First-principles data

At the r2SCAN level, Zr3O (R32) shows a ΔHf of -1.52 eV/atom.
At the r2SCAN level, Ca4GeN4 (P21/c) shows an a-axis lattice thermal conductivity at 300 K (r2SCAN, phonon BTE) of 4.22 W/m·K, a κL along b at 300 K (r2SCAN, phonon BTE) of 3.38 W/m·K, a r2SCAN BTE lattice thermal conductivity along c at 300 K of 3.37 W/m·K, a phonon mean free path at which the normalized cumulative κL reaches 0.5 (BTE with r2SCAN, T = 300 K) of 35.2 nm, a direction-averaged phonon thermal conductivity of the isotopically pure crystal at 300 K from the Boltzmann transport equation with r2SCAN of 3.73 W/m·K and a four-phonon scattering rate of heat-carrying phonons normalized to their total rate at 300 K (Boltzmann equation, r2SCAN functional) of 4.8 %.
At the r2SCAN level, Ti8BiO7 (Cmmm) (remark: the magnetic order is undecided) shows a net spin moment of 0.00 μ_B/atom.
At the HSE06 level, Hg2TlCsS4 (I222) shows a highest Γ-point phonon frequency without LO–TO splitting (HSE06) of 361 cm⁻¹, a HSE06 differential Raman cross section per unit volume of the most intense peak between 150 and 450 cm⁻¹ of 1752.9 10⁻⁹ per cm and steradian, a HSE06 Raman efficiency summed over all non-longitudinal modes between 150 and 450 cm⁻¹ of 2678.2 10⁻⁹ per cm and steradian, a HSE06 peak area of the strongest Raman mode in the 150–450 cm⁻¹ region, normalized to the area of the entire spectrum of 44 % and a wavenumber of the most intense Raman band in the 150–450 cm⁻¹ region at the HSE06 level of 266 cm⁻¹.
At the r2SCAN+U level, Cr2GeSeO8 (Cmmm) (remark: without scattering by spins) shows a r2SCAN+U phonon thermal conductivity in the a direction at 300 K from Boltzmann transport theory of 35.00 W/m·K, a lattice thermal conductivity along the b axis at 300 K (BTE, r2SCAN+U) of 22.60 W/m·K, a phonon thermal conductivity in the c direction at 300 K from the BTE with r2SCAN+U force constants of 42.94 W/m·K, a largest eigenvalue of κ_lat (r2SCAN+U, phonon BTE, T = 300 K) of 42.94 W/m·K and a κl,avg (300 K, isotopically pure, BTE, r²SCAN+U) of 34.56 W/m·K.
According to r2SCAN, the (0001) surface of Li2SrZn2Si2 (R-3m) has a surface energy γ of 0.54 J/m2.
At the Boltzmann equation in r2SCAN+rVV10, with S's mass set to 79 level, Zn4TeS3 (R3m) (temperature: 300, grain: 20, mass of: S, mass: 79.0) shows an orientation-averaged phonon thermal conductivity at 300 K from the Boltzmann transport equation using r²SCAN and a modified mass for one element of 11.76 W/m·K, a phonon thermal conductivity κph in the highest-κ direction at 300 K, from the Boltzmann equation with r2SCAN and a modified mass for one element of 12.94 W/m·K, a smallest principal component of the lattice thermal conductivity tensor at 300 K from the Boltzmann transport equation with r²SCAN and a modified mass for one element of 9.40 W/m·K, a lattice thermal conductivity anisotropy κ_max/κ_min at 300 K with one element's mass changed (BTE, r2SCAN) of 1.38, a mean phonon thermal conductivity of the isotopically pure crystal at 300 K from the Boltzmann transport equation in r2SCAN, with the mass of one element altered of 12.27 W/m·K and an average phonon linewidth-to-frequency ratio at 300 K from the r2SCAN Boltzmann transport equation with the mass of one element modified of 0.90 %.
According to r2SCAN with independent particles and HSE06's gap, at long wavelengths, Sc2Ba2O5 (Pbam) has a zero-frequency birefringence at the independent-particle level of 0.019 and a static refractive index in the independent-particle approximation of 1.97.
According to r2SCAN, calcite-type cadmium carbonate has a ΔHf of -1.51 eV/atom. When it is measured, the formation enthalpy is -747 kJ/mol (G0_1, 298 K).
According to r2SCAN+rVV10, Bi4Sb3Te (Pm) has a redness minus yellowness (a* − b*) of 0.4.
At the r2SCAN+rVV10 level, Al2Pd5Y (I4/mmm) shows a bulk modulus B of 154 GPa.
At the r2SCAN level, Al3Ag (Pmmn) shows a theoretical band gap of 0.00 eV.
At the r2SCAN level, BiP5 (P21) shows a shear modulus of 28 GPa and a Young's modulus (Y) of 67 GPa.
At the r2SCAN level, Pt5Fe2 (C2/c) shows a shear modulus of 68 GPa and a Young's modulus (Y) of 185 GPa.
At the HSE06 level, β-lanthanum scandium borate (R32) shows a ΔHf of -3.20 eV/atom.
According to r2SCAN, a (101)-oriented surface of Ir2Ho2Si (C2/c) has a work function Φ of 3.71 eV.
At the G0W0@r2SCAN, with spin-orbit coupling where it matters, averaged at 300 K, over all directions level, SnZnAg2Te4 (I-4) shows an average electron effective mass (G0W0) of 0.0907 m_0.
At the r2SCAN level, CaCu2Al3 (P6/mmm) shows a V/N of 16.9 Å³ per atom.
At the Boltzmann equation in r2SCAN+rVV10 level, SnIn2Te (I-42d) shows a r2SCAN BTE coherent share of κ_lat at 300 K of 2.00 %, a κL anisotropy (max/min) at 300 K from the r²SCAN phonon BTE of 1.13, a lattice thermal conductivity along the least conductive direction at 300 K (BTE, r2SCAN) of 3.66 W/m·K, an average phonon linewidth-to-frequency ratio at 300 K from the Boltzmann transport equation with r2SCAN of 2.00 % and a r2SCAN BTE lattice thermal conductivity at 300 K, averaged over x, y and z of 3.97 W/m·K.
At the r2SCAN, with independent particles level, Ti3AlN (Pm-3m) shows an extinction coefficient k of the film at 365 nm of 2.74 and an optical constant n of the film at a wavelength of 365 nm of 2.63.
According to r2SCAN, a (101)-oriented surface of Sn2Te3 (Pnma) has a surface energy γ of 0.13 J/m2.
At the AMSET without the carriers' screening of phonons (r2SCAN's bands fitted to HSE06's, with spin-orbit coupling) level, Sr3P2 (I-42d) shows a μe (AMSET, 600 K) of 15 cm² V⁻¹ s⁻¹, an n-type PF_max at 600 K calculated with AMSET of 1.2 μW/(cm K²), a S (AMSET, ne = 10¹⁹ cm⁻³, T = 600 K) of -235 uV/K, a zT_max (n-type, 600 K, assumed κ_lat) of 0.07, a μe (AMSET, 600 K, second-best axis) of 12 cm² V⁻¹ s⁻¹ and an intrinsic electron–polar-phonon scattering rate at 600 K of 210.6 per ps.
At the HSE06 level, Zn2TeS (R3m) shows a theoretical band gap of 1.29 eV. Experimentally, ZnS0.5Te0.5 (alloy) has a band gap of 2.36 eV.
At the the bands' velocities (r2SCAN, with PBEsol's spin-orbit correction) level, MoTaTe4 (Pmn21) shows an unscreened plasma frequency (r2SCAN, spin-orbit corrected where applicable) of 2.12 eV.